[LAK on r²SCAN geometries] amorphous In-Ga-Zn oxide (In:Ga:Zn = 2:1:3), O atom (bonded to 2 In and 2 Zn; 3.09 Å from the defect) at interstitial H (charge -1; as H on metal; nearest metals Zn at 1.5 Å, Zn at 1.8 Å, Zn at 1.9 Å, Zn at 2.9 Å and Zn at 3.4 Å) (remark: such values missed their lab check; a learned potential made the glass; usually not the lowest form at this charge; includes a lasting rearrangement of the glass): C_Q (e²qQ/h) of ¹⁷O = -1.24 MHz
[HSE06 on r²SCAN geometries] a-Ga-Zn-O (cation ratio Ga:Zn = 1:2), O atom (bonded to 1 Ga and 2 Zn; 2.85 Å from the defect) at interstitial H (charge -1; as H on metal; nearest metals Ga at 1.6 Å, Ga at 2.4 Å, Zn at 3.0 Å, Zn at 3.2 Å and Zn at 3.3 Å) (remark: such values missed their lab check; a learned potential made the glass; usually not the lowest form at this charge; includes a lasting rearrangement of the glass; the sign means little, as η is near 1): C_Q (e²qQ/h) of ¹⁷O = 4.96 MHz
[HSE06 on r²SCAN geometries] amorphous phase of In-Ga-Zn-O with 4:1:1 cation stoichiometry, O atom (bonded to 4 In; 3.43 Å from the defect) at an O vacancy with one H 3.2 Å away (charge -1; as H on metal; the missing O was bonded to 2 In, 1 Ga and 1 Zn; the metals nearest to the vacant site are Ga at 1.5 Å, In at 1.9 Å, In at 2.1 Å, Ga at 3.7 Å and In at 3.8 Å) (remark: such values missed their lab check; a learned potential made the glass; it may ionize in a larger cell; metals trap two of the electrons, and in HSE06 such forms are almost never as stable as charge +1; includes a lasting rearrangement of the glass): C_Q (e²qQ/h) of ¹⁷O = -2.57 MHz
[HSE06 on r²SCAN geometries] amorphous phase of In-Ga-Zn-O with 10:1:1 cation stoichiometry, O atom (bonded to 3 In at 2.04 to 2.11 Å), defect-free, quenched sample 5 (remark: such values missed their lab check; a learned potential made the glass): C_Q (e²qQ/h) of ¹⁷O = -3.86 MHz